Relaxed structures from a DFT study of Ga on Si's site next to a vacancy of Ge in SiGe (F-43m)

They can include metastable forms and reference structures, such as a clean host or a free molecule. Learned potentials proposed many of the starting structures, and made any amorphous part.

A periodic cell (GaGe107Si107, net moment 1 μB), relaxed in HSE06:
215
Lattice="-0.0001 0 -16.6403 16.6402 0 0.0001 0 -16.6402 0" pbc="T T T"
Ge 11.093 -16.635 -16.625
Ge 16.614 -16.637 -16.613
Ge 13.863 -13.869 -16.631
Ge 11.09 -11.099 -16.635
Ge 2.772 -8.319 -16.638
Ge 13.862 -8.319 -16.633
Ge 5.548 -5.545 -16.638
Ge 11.098 -5.5 -16.589
Ge 16.634 -5.547 -16.633
Ge 8.336 -2.768 -16.619
Ge 13.856 -2.762 -16.615
Si 1.394 -15.253 -15.26
Si 6.923 -15.242 -15.257
Si 4.152 -12.475 -15.26
Si 15.256 -12.479 -15.255
Si 1.379 -9.701 -15.253
Si 6.934 -9.701 -15.256
Si 4.159 -6.93 -15.251
Si 9.711 -6.935 -15.255
Si 6.937 -4.158 -15.251
Si 4.149 -1.387 -15.265
Si 12.477 -15.25 -15.234
Si 9.697 -12.486 -15.249
Si 12.478 -9.712 -15.249
Si 15.24 -6.924 -15.244
Si 1.38 -4.159 -15.249
Si 12.468 -4.072 -15.16
Si 9.713 -1.368 -15.218
Si 15.221 -1.381 -15.208
Ge 8.307 -16.629 -13.859
Ge 0.025 -13.853 -13.882
Ge 5.535 -13.863 -13.872
Ge 11.074 -13.885 -13.85
Ge 2.774 -11.083 -13.869
Ge 8.317 -11.091 -13.868
Ge 13.863 -11.104 -13.866
Ge 5.553 -8.311 -13.865
Ge 11.095 -8.321 -13.863
Ge 16.628 -8.318 -13.862
Ge 2.766 -5.547 -13.863
Ge 8.335 -5.545 -13.876
Ge 5.527 -2.775 -13.884
Ge 16.636 -2.768 -13.856
Ge 2.773 -0.001 -13.869
Ge 13.835 -16.616 -13.795
Ge 13.856 -5.527 -13.849
Ge 11.106 -2.616 -13.701
Si 4.157 -15.254 -12.481
Si 9.712 -15.285 -12.45
Si 15.294 -15.238 -12.497
Si 1.394 -12.474 -12.482
Si 6.923 -12.478 -12.493
Si 12.477 -12.5 -12.485
Si 4.159 -9.697 -12.482
Si 9.71 -9.712 -12.48
Si 15.244 -9.714 -12.48
Si 1.371 -6.926 -12.477
Si 6.946 -6.926 -12.478
Si 12.475 -6.929 -12.471
Si 4.159 -4.164 -12.481
Si 9.715 -4.155 -12.484
Si 15.234 -4.132 -12.469
Si 1.393 -1.387 -12.476
Si 6.903 -1.386 -12.506
Si 12.432 -1.107 -12.165
Ge 8.287 -2.789 -11.17
Ge 2.773 -13.866 -11.094
Ge 8.307 -13.875 -11.106
Ge 13.835 -13.94 -11.119
Ge 5.543 -11.09 -11.094
Ge 11.093 -11.11 -11.099
Ge 16.614 -11.122 -11.098
Ge 2.755 -8.326 -11.092
Ge 8.327 -8.322 -11.093
Ge 13.862 -8.325 -11.091
Ge 5.543 -5.555 -11.093
Ge 11.096 -5.538 -11.082
Ge 16.625 -5.535 -11.083
Ge 2.776 -2.779 -11.091
Ge 13.858 -2.729 -11.057
Ge 0.006 -0.005 -11.09
Ge 5.54 -0.002 -11.092
Si 12.432 -15.57 -9.987
Si 1.393 -15.259 -9.707
Si 6.903 -15.228 -9.709
Si 4.149 -12.47 -9.708
Si 9.713 -12.517 -9.727
Si 15.221 -12.527 -9.713
Si 1.368 -9.727 -9.709
Si 6.946 -9.72 -9.71
Si 12.475 -9.719 -9.711
Si 4.161 -6.952 -9.706
Si 9.712 -6.934 -9.705
Si 15.26 -6.949 -9.703
Si 1.402 -4.175 -9.701
Si 6.932 -4.157 -9.715
Si 12.517 -4.182 -9.695
Si 4.159 -1.39 -9.704
Si 15.303 -1.416 -9.678
Ga 9.586 -1.516 -9.579
Ge 11.106 -14.034 -8.478
Ge 13.858 -0.037 -8.365
Ge 8.287 -16.565 -8.305
Ge 5.527 -13.851 -8.319
Ge 16.636 -13.879 -8.326
Ge 2.764 -11.093 -8.32
Ge 8.336 -11.116 -8.326
Ge 13.856 -11.12 -8.333
Ge 5.559 -8.331 -8.321
Ge 11.097 -8.327 -8.321
Ge 16.638 -8.337 -8.318
Ge 2.783 -5.563 -8.315
Ge 13.889 -5.569 -8.312
Ge 8.328 -5.538 -8.325
Ge 0.036 -2.798 -8.296
Ge 5.55 -2.774 -8.32
Ge 11.181 -2.798 -8.296
Ge 2.776 -0.003 -8.315
Si 15.234 -15.265 -6.962
Si 12.468 -12.574 -7.023
Si 4.159 -15.254 -6.93
Si 9.715 -15.25 -6.939
Si 1.38 -12.486 -6.936
Si 6.937 -12.484 -6.936
Si 4.161 -9.711 -6.936
Si 9.711 -9.721 -6.94
Si 15.243 -9.726 -6.937
Si 1.386 -6.945 -6.931
Si 6.942 -6.933 -6.937
Si 12.483 -6.941 -6.93
Si 4.166 -4.165 -6.929
Si 9.723 -4.158 -6.936
Si 15.264 -4.171 -6.923
Si 1.402 -1.393 -6.919
Si 6.932 -1.379 -6.937
Si 12.517 -1.4 -6.913
Ge 13.856 -13.886 -5.567
Ge 11.098 -11.146 -5.594
Ge 8.328 -2.769 -5.556
Ge 11.096 -0.013 -5.557
Ge 16.625 -0.011 -5.56
Ge 2.766 -13.872 -5.547
Ge 8.335 -13.858 -5.549
Ge 5.548 -11.097 -5.55
Ge 16.634 -11.102 -5.547
Ge 2.776 -8.326 -5.545
Ge 8.327 -8.326 -5.55
Ge 13.865 -8.332 -5.545
Ge 0.004 -5.558 -5.537
Ge 5.554 -5.551 -5.544
Ge 11.096 -5.553 -5.541
Ge 2.783 -2.78 -5.532
Ge 13.889 -2.783 -5.526
Ge 5.543 -0.002 -5.54
Si 1.371 -15.258 -4.168
Si 6.946 -15.257 -4.168
Si 12.475 -15.263 -4.165
Si 4.159 -12.484 -4.165
Si 9.711 -12.48 -4.159
Si 15.24 -12.49 -4.17
Si 1.384 -9.712 -4.161
Si 6.933 -9.707 -4.163
Si 12.476 -9.734 -4.179
Si 4.161 -6.935 -4.159
Si 9.709 -6.939 -4.155
Si 15.25 -6.941 -4.153
Si 6.942 -4.157 -4.161
Si 12.483 -4.164 -4.153
Si 9.712 -1.39 -4.16
Si 1.386 -4.164 -4.149
Si 4.161 -1.388 -4.143
Si 15.26 -1.391 -4.145
Ge 5.553 -13.869 -2.784
Ge 11.095 -13.871 -2.774
Ge 16.628 -13.873 -2.777
Ge 2.773 -11.097 -2.776
Ge 8.324 -11.09 -2.777
Ge 13.862 -11.102 -2.775
Ge 0 -8.324 -2.771
Ge 5.547 -8.321 -2.773
Ge 11.098 -8.325 -2.769
Ge 2.776 -5.549 -2.768
Ge 8.327 -5.545 -2.768
Ge 13.865 -5.549 -2.762
Ge 5.559 -2.773 -2.763
Ge 11.097 -2.774 -2.767
Ge 16.638 -2.776 -2.757
Ge 2.755 -0.002 -2.768
Ge 8.327 -0.002 -2.772
Ge 13.863 -0.003 -2.769
Si 4.16 -15.252 -1.398
Si 9.71 -15.255 -1.382
Si 15.244 -15.255 -1.38
Si 1.379 -12.481 -1.394
Si 6.934 -12.479 -1.393
Si 12.478 -12.485 -1.382
Si 4.158 -9.707 -1.388
Si 9.707 -9.71 -1.385
Si 15.247 -9.706 -1.388
Si 1.384 -6.933 -1.382
Si 6.933 -6.931 -1.387
Si 12.476 -6.916 -1.36
Si 4.161 -4.159 -1.384
Si 9.711 -4.154 -1.374
Si 15.243 -4.157 -1.369
Si 1.368 -1.385 -1.368
Si 6.946 -1.384 -1.375
Si 12.475 -1.383 -1.376
Ge 2.774 -13.866 -0.012
Ge 8.317 -13.867 -0.003
Ge 5.548 -11.092 -0.003
Ge 16.637 -11.091 -0.003
Ge 8.324 -8.318 -0.004
Ge 2.764 -2.774 -0.001
Ge 5.543 0 -0.004

A periodic cell (GaGe107Si107, charge +1), relaxed in HSE06:
215
Lattice="-0.0001 0 -16.6403 16.6402 0 0.0001 0 -16.6402 0" pbc="T T T"
Ge 16.621 -16.621 -16.561
Ge 8.306 -8.306 -16.635
Ge 5.521 -5.521 -16.619
Si 12.48 -15.254 -15.254
Si 4.156 -12.48 -15.258
Si 9.699 -12.488 -15.253
Si 15.254 -12.48 -15.254
Si 1.388 -9.71 -15.256
Si 6.932 -9.708 -15.253
Si 12.488 -9.699 -15.253
Si 9.707 -6.932 -15.253
Si 12.48 -4.156 -15.258
Si 1.483 -4.099 -15.316
Si 4.099 -1.482 -15.315
Si 9.71 -1.389 -15.256
Si 6.91 -15.279 -15.248
Si 1.379 -15.229 -15.235
Si 4.166 -6.946 -15.248
Si 15.279 -6.91 -15.248
Si 6.945 -4.166 -15.248
Si 15.229 -1.38 -15.235
Ge 5.539 -13.872 -13.875
Ge 11.092 -13.868 -13.869
Ge 2.774 -11.093 -13.867
Ge 8.319 -11.096 -13.869
Ge 13.868 -11.092 -13.869
Ge 0.006 -8.317 -13.873
Ge 5.553 -8.325 -13.861
Ge 11.095 -8.319 -13.869
Ge 8.325 -5.553 -13.861
Ge 2.795 -5.521 -13.893
Ge 13.872 -5.539 -13.874
Ge 5.521 -2.795 -13.893
Ge 11.093 -2.774 -13.867
Ge 0.039 -2.75 -13.908
Ge 2.749 -0.039 -13.908
Ge 8.317 -0.006 -13.873
Ge 13.85 -16.638 -13.848
Ge 16.638 -13.85 -13.848
Si 4.166 -15.279 -12.504
Si 9.704 -15.254 -12.481
Si 15.251 -15.251 -12.477
Si 1.387 -12.471 -12.473
Si 6.931 -12.483 -12.483
Si 12.479 -12.479 -12.482
Si 4.16 -9.708 -12.482
Si 9.708 -9.708 -12.481
Si 15.254 -9.704 -12.481
Si 1.38 -6.917 -12.497
Si 6.936 -6.937 -12.477
Si 12.483 -6.931 -12.483
Si 4.166 -4.166 -12.468
Si 9.707 -4.161 -12.482
Si 15.279 -4.166 -12.504
Si 1.384 -1.385 -12.472
Si 6.917 -1.381 -12.497
Si 12.471 -1.387 -12.473
Ge 16.635 -16.635 -11.089
Ge 2.768 -13.882 -11.109
Ge 8.318 -13.868 -11.096
Ge 13.864 -13.864 -11.092
Ge 0 -11.088 -11.09
Ge 5.545 -11.096 -11.095
Ge 11.093 -11.094 -11.095
Ge 2.779 -8.306 -11.108
Ge 8.322 -8.322 -11.092
Ge 13.868 -8.318 -11.096
Ge 5.553 -5.553 -11.089
Ge 0.006 -5.541 -11.097
Ge 11.095 -5.545 -11.095
Ge 2.774 -2.774 -11.093
Ge 8.306 -2.779 -11.108
Ge 13.882 -2.768 -11.109
Ge 5.541 -0.006 -11.097
Ge 11.088 -0.001 -11.09
Si 1.387 -15.255 -9.706
Si 6.932 -15.254 -9.709
Si 12.479 -15.253 -9.706
Si 4.161 -12.488 -9.715
Si 9.706 -12.48 -9.708
Si 15.253 -12.479 -9.706
Si 1.387 -9.696 -9.717
Si 6.933 -9.708 -9.706
Si 12.48 -9.706 -9.708
Si 4.16 -6.932 -9.706
Si 9.708 -6.933 -9.706
Si 15.254 -6.933 -9.709
Si 1.388 -4.158 -9.704
Si 6.932 -4.161 -9.706
Si 12.488 -4.161 -9.715
Si 4.158 -1.389 -9.704
Si 9.696 -1.387 -9.717
Si 15.254 -1.387 -9.706
Ge 0 -13.867 -8.32
Ge 5.545 -13.868 -8.322
Ge 11.093 -13.866 -8.321
Ge 2.773 -11.087 -8.327
Ge 8.319 -11.094 -8.32
Ge 13.866 -11.093 -8.321
Ge 0.001 -8.324 -8.326
Ge 5.545 -8.319 -8.318
Ge 11.093 -8.319 -8.32
Ge 2.774 -5.547 -8.321
Ge 8.319 -5.545 -8.318
Ge 13.868 -5.545 -8.322
Ge 0 -2.773 -8.319
Ge 5.547 -2.774 -8.321
Ge 11.087 -2.773 -8.327
Ge 2.773 0 -8.319
Ge 8.324 -0.001 -8.326
Ge 13.867 0 -8.319
Si 4.16 -15.254 -6.934
Si 9.708 -15.253 -6.935
Si 15.257 -15.257 -6.928
Si 1.387 -12.476 -6.938
Si 6.932 -12.479 -6.935
Si 12.48 -12.481 -6.933
Si 4.161 -9.699 -6.926
Si 9.706 -9.706 -6.933
Si 15.253 -9.708 -6.935
Si 1.387 -6.941 -6.943
Si 6.931 -6.931 -6.931
Si 12.479 -6.932 -6.935
Si 4.156 -4.156 -6.934
Si 9.698 -4.161 -6.926
Si 15.254 -4.16 -6.934
Si 1.385 -1.386 -6.934
Si 6.941 -1.387 -6.943
Si 12.476 -1.387 -6.938
Ge 5.566 -16.638 -5.564
Ge 16.638 -5.566 -5.564
Ge 2.774 -13.864 -5.549
Ge 8.322 -13.864 -5.55
Ge 13.868 -13.868 -5.546
Ge 0 -11.095 -5.547
Ge 5.545 -11.092 -5.546
Ge 11.093 -11.093 -5.548
Ge 2.768 -8.305 -5.532
Ge 8.318 -8.318 -5.546
Ge 13.864 -8.322 -5.549
Ge 5.539 -5.539 -5.541
Ge 11.092 -5.545 -5.546
Ge 2.77 -2.771 -5.547
Ge 8.304 -2.768 -5.531
Ge 13.864 -2.774 -5.549
Ge 0.005 -0.005 -5.538
Ge 11.094 0 -5.547
Si 1.397 -15.26 -4.154
Si 6.937 -15.251 -4.163
Si 12.485 -15.257 -4.157
Si 4.16 -12.48 -4.16
Si 9.708 -12.479 -4.161
Si 15.257 -12.485 -4.157
Si 1.387 -9.708 -4.159
Si 6.932 -9.704 -4.16
Si 12.479 -9.708 -4.161
Si 9.704 -6.933 -4.16
Si 15.251 -6.937 -4.163
Si 1.38 -4.179 -4.185
Si 12.48 -4.16 -4.16
Si 4.179 -1.38 -4.185
Si 9.708 -1.387 -4.159
Si 15.259 -1.397 -4.154
Si 4.166 -6.91 -4.134
Si 6.91 -4.166 -4.134
Ge 2.853 -16.621 -2.793
Ge 8.325 -16.635 -2.779
Ge 0.005 -13.876 -2.769
Ge 5.566 -13.85 -2.776
Ge 11.094 -13.867 -2.774
Ge 2.773 -11.095 -2.774
Ge 8.324 -11.088 -2.773
Ge 13.867 -11.095 -2.774
Ge 5.541 -8.317 -2.767
Ge 11.088 -8.324 -2.773
Ge 16.635 -8.325 -2.779
Ge 13.85 -5.566 -2.776
Ge 8.317 -5.541 -2.767
Ge 16.621 -2.853 -2.793
Ge 11.094 -2.773 -2.774
Ge 13.876 -0.005 -2.769
Ge 2.749 -5.506 -2.735
Ge 5.506 -2.75 -2.734
Ga 1.292 -1.292 -1.482
Si 9.708 -15.255 -1.386
Si 15.26 -15.26 -1.376
Si 4.179 -15.229 -1.394
Si 1.385 -12.48 -1.388
Si 6.941 -12.471 -1.386
Si 12.476 -12.476 -1.387
Si 4.158 -9.71 -1.385
Si 9.696 -9.696 -1.386
Si 15.254 -9.708 -1.386
Si 1.385 -6.943 -1.389
Si 6.917 -6.917 -1.393
Si 12.471 -6.941 -1.386
Si 9.71 -4.158 -1.385
Si 15.229 -4.179 -1.394
Si 6.942 -1.385 -1.389
Si 12.48 -1.386 -1.388
Si 4.096 -4.097 -1.289
Ge 2.77 -13.867 -0.003
Ge 8.305 -13.882 -0.005
Ge 13.864 -13.864 0
Ge 0 -11.095 0
Ge 5.547 -11.093 0.001
Ge 11.087 -11.087 0
Ge 2.774 -8.321 0.001
Ge 13.882 -8.305 -0.005
Ge 0.038 -5.507 -0.024
Ge 11.093 -5.547 0.001
Ge 8.321 -2.774 0.001
Ge 13.867 -2.771 -0.003
Ge 5.507 -0.038 -0.024
Ge 11.095 0 0

A periodic cell (GaGe107Si107, charge +1), relaxed in HSE06:
215
Lattice="-0.0001 0 -16.6403 16.6402 0 0.0001 0 -16.6402 0" pbc="T T T"
Ge 16.626 -16.635 -16.626
Ge 8.327 -13.873 -16.637
Ge 5.548 -11.096 -16.638
Ge 11.099 -11.108 -16.626
Ge 11.088 -5.532 -16.624
Ge 16.638 -5.546 -16.638
Ge 13.861 -2.767 -16.637
Ge 5.562 -0.006 -16.625
Si 1.388 -15.253 -15.253
Si 12.486 -15.248 -15.266
Si 4.163 -12.483 -15.251
Si 15.257 -12.477 -15.257
Si 1.388 -9.706 -15.253
Si 6.934 -9.71 -15.253
Si 12.481 -9.706 -15.252
Si 4.159 -6.935 -15.252
Si 9.707 -6.943 -15.261
Si 15.251 -6.931 -15.251
Si 1.384 -4.16 -15.253
Si 6.931 -4.163 -15.257
Si 4.151 -1.387 -15.261
Si 9.705 -1.389 -15.263
Si 6.96 -15.248 -15.23
Si 9.701 -12.497 -15.237
Si 12.486 -4.134 -15.229
Si 15.237 -1.393 -15.237
Ge 0.006 -13.861 -13.874
Ge 5.553 -13.875 -13.859
Ge 2.776 -11.095 -13.865
Ge 8.327 -11.097 -13.861
Ge 13.874 -11.089 -13.873
Ge -0.001 -8.318 -13.865
Ge 5.548 -8.322 -13.865
Ge 11.094 -8.321 -13.867
Ge 8.318 -5.564 -13.886
Ge 2.772 -5.546 -13.865
Ge 13.859 -5.541 -13.859
Ge 5.53 -2.776 -13.886
Ge 16.637 -2.767 -13.861
Ge 2.773 0 -13.867
Ge 13.841 -16.619 -13.841
Ge 11.115 -13.893 -13.841
Ge 11.069 -2.734 -13.826
Ge 8.359 -0.025 -13.826
Si 4.16 -15.258 -12.476
Si 15.266 -15.248 -12.486
Si 1.388 -12.482 -12.481
Si 6.96 -12.505 -12.486
Si 12.486 -12.468 -12.486
Si 4.168 -9.716 -12.481
Si 9.709 -9.704 -12.478
Si 15.252 -9.706 -12.481
Si 1.378 -6.926 -12.481
Si 6.934 -6.934 -12.48
Si 12.476 -6.934 -12.476
Si 4.16 -4.16 -12.48
Si 9.7 -4.185 -12.499
Si 15.23 -4.134 -12.486
Si 1.39 -1.385 -12.478
Si 6.909 -1.394 -12.499
Si 9.804 -15.317 -12.418
Si 12.417 -1.289 -12.417
Ge 8.301 -2.793 -11.173
Ge 2.773 -13.867 -11.094
Ge 8.359 -13.908 -11.069
Ge 13.841 -13.893 -11.115
Ge 5.562 -11.11 -11.088
Ge 11.095 -11.093 -11.094
Ge 16.626 -11.108 -11.099
Ge 2.767 -8.327 -11.094
Ge 8.32 -8.32 -11.093
Ge 13.867 -8.321 -11.094
Ge 5.545 -5.549 -11.094
Ge 11.091 -5.547 -11.09
Ge 16.625 -5.532 -11.088
Ge 2.774 -2.774 -11.093
Ge 13.826 -2.734 -11.069
Ge 0.001 0.001 -11.095
Ge 5.547 -0.004 -11.09
Si 12.417 -15.317 -9.805
Si 1.39 -15.256 -9.709
Si 6.909 -15.235 -9.7
Si 4.151 -12.473 -9.707
Si 9.705 -12.472 -9.705
Si 15.237 -12.497 -9.701
Si 1.376 -9.718 -9.708
Si 6.935 -9.707 -9.707
Si 12.478 -9.704 -9.709
Si 4.156 -6.938 -9.707
Si 9.706 -6.934 -9.706
Si 15.261 -6.943 -9.707
Si 1.388 -4.16 -9.707
Si 6.94 -4.154 -9.717
Si 12.499 -4.185 -9.7
Si 4.16 -1.388 -9.706
Si 15.263 -1.389 -9.705
Ga 9.612 -1.482 -9.612
Ge 11.07 -13.909 -8.36
Ge 13.826 -0.025 -8.359
Ge 8.301 -16.561 -8.301
Ge 16.637 -13.873 -8.327
Ge 5.53 -13.848 -8.318
Ge 2.768 -11.09 -8.321
Ge 8.315 -11.09 -8.315
Ge 13.861 -11.097 -8.327
Ge 0.004 -8.326 -8.321
Ge 5.547 -8.32 -8.32
Ge 11.093 -8.32 -8.32
Ge 13.886 -5.564 -8.318
Ge 2.774 -5.548 -8.32
Ge 8.325 -5.538 -8.325
Ge 0.005 -2.779 -8.315
Ge 5.556 -2.769 -8.325
Ge 11.172 -2.793 -8.301
Ge 2.775 -0.001 -8.32
Si 15.23 -15.248 -6.96
Si 12.486 -12.505 -6.96
Si 4.16 -15.254 -6.934
Si 9.7 -15.235 -6.909
Si 1.384 -12.482 -6.934
Si 6.931 -12.478 -6.931
Si 4.159 -9.706 -6.933
Si 9.708 -9.706 -6.934
Si 15.253 -9.71 -6.934
Si 1.388 -6.935 -6.933
Si 6.937 -6.929 -6.937
Si 12.48 -6.934 -6.934
Si 4.165 -4.157 -6.937
Si 9.717 -4.154 -6.939
Si 15.257 -4.163 -6.931
Si 1.388 -1.387 -6.934
Si 6.94 -1.377 -6.94
Si 12.499 -1.394 -6.909
Ge 13.859 -13.875 -5.553
Ge 11.089 -11.11 -5.562
Ge 8.325 -2.769 -5.556
Ge 16.625 -0.006 -5.562
Ge 2.772 -13.869 -5.548
Ge 8.318 -13.848 -5.53
Ge 5.544 -11.092 -5.544
Ge 16.638 -11.096 -5.548
Ge 2.773 -8.321 -5.546
Ge 8.32 -8.32 -5.546
Ge 13.865 -8.322 -5.548
Ge 0.002 -5.55 -5.544
Ge 5.548 -5.546 -5.548
Ge 11.094 -5.55 -5.544
Ge 2.774 -2.774 -5.546
Ge 13.886 -2.776 -5.53
Ge 5.545 0 -5.545
Ge 11.091 -0.004 -5.547
Si 1.379 -15.253 -4.168
Si 6.934 -15.254 -4.16
Si 12.476 -15.258 -4.16
Si 4.159 -12.482 -4.159
Si 9.708 -12.473 -4.151
Si 15.251 -12.483 -4.163
Si 1.386 -9.708 -4.16
Si 6.933 -9.706 -4.159
Si 12.481 -9.716 -4.168
Si 4.16 -6.934 -4.16
Si 9.707 -6.938 -4.156
Si 15.252 -6.935 -4.159
Si 1.388 -4.161 -4.159
Si 6.937 -4.157 -4.165
Si 12.48 -4.16 -4.16
Si 4.156 -1.387 -4.156
Si 9.706 -1.388 -4.16
Si 15.261 -1.386 -4.151
Ge -0.001 -13.869 -2.775
Ge 5.548 -13.869 -2.772
Ge 11.094 -13.867 -2.773
Ge 2.774 -11.095 -2.773
Ge 8.321 -11.09 -2.768
Ge 13.865 -11.095 -2.775
Ge -0.001 -8.321 -2.773
Ge 5.546 -8.321 -2.773
Ge 11.094 -8.327 -2.767
Ge 2.773 -5.548 -2.773
Ge 8.32 -5.547 -2.774
Ge 13.865 -5.546 -2.771
Ge 0.004 -2.773 -2.768
Ge 5.547 -2.774 -2.774
Ge 11.093 -2.774 -2.774
Ge 2.767 0 -2.767
Ge 8.32 -0.001 -2.774
Ge 13.867 0 -2.773
Si 4.168 -15.253 -1.378
Si 9.709 -15.256 -1.39
Si 15.253 -15.254 -1.387
Si 1.388 -12.481 -1.388
Si 6.934 -12.482 -1.384
Si 12.481 -12.482 -1.387
Si 4.16 -9.708 -1.386
Si 9.708 -9.718 -1.376
Si 15.253 -9.706 -1.388
Si 1.386 -6.934 -1.386
Si 6.933 -6.935 -1.388
Si 12.481 -6.926 -1.378
Si 4.159 -4.161 -1.388
Si 9.708 -4.16 -1.388
Si 15.253 -4.16 -1.384
Si 1.376 -1.386 -1.376
Si 6.934 -1.387 -1.388
Si 12.478 -1.385 -1.39
Ge 2.776 -13.869 0.001
Ge 13.874 -13.861 -0.005
Ge 0.002 -11.092 -0.002
Ge 2.774 -8.321 0.001
Ge 8.321 -8.326 -0.004
Ge 13.865 -8.319 0.001
Ge 5.544 -5.55 -0.002
Ge 2.768 -2.773 -0.004
Ge 8.315 -2.779 -0.005
Ge 11.095 0 -0.001
